When CaCuGa5 (space group P4/mmm) is calculated with r2SCAN meta-GGA, the mean net atomic charge of Ca from Bader analysis is 1.25 e, the mean net atomic charge of Cu from Bader analysis is -0.40 e and the mean net atomic charge of Ga from Bader analysis is -0.17 e.
We ran r2SCAN meta-GGA on Sc5HfGa6 (space group Immm) and found that its mean net atomic charge of Sc from Bader analysis is 1.36 e, its mean net atomic charge of Hf from Bader analysis is 0.94 e and its mean net atomic charge of Ga from Bader analysis is -1.29 e.